Simulation summary

| compound | case | method | remark | result |
|---|---|---|---|---|
| C2H4 on H-covered Ru(0001) (θ_H = 1 ML, fcc hollows) | coverage 0.99 per nm², intact | r²SCAN+rVV10 | - | adsorbate net charge from Bader analysis 0.01 e; ΔWF on adsorption -0.10 eV |
| the aqueous cleavage of the Si-C bond of Si(OH)F2-CH3 (a cluster model of a low-k organosilicate) by OH⁻ | 3 further explicit waters, etchant at 1 mol/L, associative path | ωB97M-V/SMD//B3LYP-D4 | this method missed its lab check | gas-phase ΔE_el part of the activation Gibbs energy at 25 °C 169.9 kJ mol⁻¹; ΔΔG‡_solv (continuum model, 25 °C) -7.9 kJ mol⁻¹; ZPE correction to the activation free energy at 25 °C -14.5 kJ mol⁻¹; thermal enthalpy contribution to ΔG‡ at 25 °C -2.9 kJ mol⁻¹; ΔG‡ − ΔH‡ at 25 °C (entropic term, −TΔS‡) 6.7 kJ mol⁻¹ |
| Si(111), with one H on each top Si atom | etch step (*Si)GeI3 + H(g) → *Si• + GeHI3(g) (H• breaking the last Ge-Si back bond, from the Ge side), 1.15 nm² cell | rev-vdW-DF2//r²SCAN+rVV10 | not checked against measurements; its electronic state is in doubt | E(adsorbed products) − E(separated reactants) -0.98 eV; E_des of the gaseous product 0.42 eV |
| entrance-channel complex of the gas-phase Ta(CH3)3Cl2 + H → Ta(CH3)3Cl + HCl abstraction | doublet | PW6B95-D3(BJ)//ωB97X-D3(BJ) | not checked against measurements; strong spin-orbit coupling is left out | enthalpy minus the summed enthalpies of the isolated reactants, all at 298 K -5.9 kJ mol⁻¹ |